We ran r²SCAN on titanium aluminum hydride (Ti₆Al₂H) (No. 164) and found that its E_f is -0.35 eV atom⁻¹. When BeB₂C₂ (No. 6) is calculated with r²SCAN, the E_f is -0.13 eV atom⁻¹. When InVF3 (R-3) is calculated with r²SCAN, the E_f is -2.55 eV atom⁻¹. When D022 hafnium trialuminide is calculated with r²SCAN, the E_f is -0.42 eV atom⁻¹. We ran r²SCAN on the Rh-Sn compound RhSn₄ (No. 152) and found that its E_f is -0.22 eV atom⁻¹. When Nb₄SiTe₄ (No. 139) is calculated with r2SCAN+rVV10, the E_f is -0.67 eV atom⁻¹. We ran r²SCAN on the Mg-Cd-Pb compound MgCd₂Pb (No. 123) and found that its E_f is 0.00 eV atom⁻¹. We ran r²SCAN on cubic perovskite barium germanate (No. 221) and found that its E_f is -2.31 eV atom⁻¹. We ran r²SCAN on Au₄Na₅O₈F (No. 12) and found that its E_f is -1.12 eV atom⁻¹. We ran r²SCAN on the Ti-Ni-Al compound TiNi₆Al (No. 123) and found that its E_f is -0.45 eV atom⁻¹. We ran r2SCAN+rVV10 on VTaH₂Se₄ (No. 187) and found that its E_f is -0.72 eV atom⁻¹. We ran r²SCAN on technetium nitride (Tc₃N₂) (No. 156) and found that its E_f is -0.11 eV atom⁻¹. We ran r²SCAN on La4Nb2N7 (P4/mmm) and found that its E_f is -1.52 eV atom⁻¹. In experiments on K2PdCl4 (P4/mmm), the formation enthalpy is -1095 kJ/mol (298 K). We ran HSEsol on potassium tetrachloropalladate (No. 123) and found that its E_f is -1.56 eV atom⁻¹. When potassium palladium antimonide (K₂PdSb₂) (No. 63) is calculated with r²SCAN, the E_f is -0.48 eV atom⁻¹. When copper gold iodide (CuAuI₄) (No. 132) is calculated with r2SCAN+rVV10, the E_f is -0.02 eV atom⁻¹. We ran r²SCAN on the Ta-V-Os compound Ta₂V₃Os₃ (No. 6) and found that its E_f is -0.34 eV atom⁻¹. When strontium manganese hafnium oxide (SrMnHf₂O₆) (No. 26) is calculated with r2SCAN+U, the E_f is -3.39 eV atom⁻¹. When gallium vanadium oxide (GaVO₃) (No. 161) is calculated with PBE, the E_f is -1.96 eV atom⁻¹. We ran r²SCAN on nickel manganese tantalum oxide (NiMn₂TaO₆) (No. 1) and found that its E_f is -2.20 eV atom⁻¹. When lithium barium bromide (LiBaBr₃) (No. 221) is calculated with r2SCAN+rVV10, the E_f is -2.15 eV atom⁻¹. We ran r2SCAN+U on lithium vanadium oxide (Li₅V₄O₉) (No. 1) and found that its E_f is -2.46 eV atom⁻¹. When K₂H₄S₃O₁₂ (No. 43) is calculated with r2SCAN+rVV10, the E_f is -1.53 eV atom⁻¹. We ran r2SCAN+rVV10 on gallium chromium telluride (GaCrTe₃) (No. 160) and found that its E_f is -0.41 eV atom⁻¹.